## amorphous InGaZnO4, In atom (bonded to 6 O; 3.85 Å from the defect) at an O vacancy (charge +2; the missing O was bonded to 3 In and 1 Zn; nearest metals In at 2.2 Å, Zn at 2.3 Å, In at 2.4 Å, In at 2.6 Å and Ga at 3.1 Å)
DFT (r2SCAN) results
remark: such values missed their lab check, which had only other elements; a learned potential made the glass
quadrupole coupling C_Q of ¹¹⁵In: 303 MHz
field-gradient asymmetry η: 0.84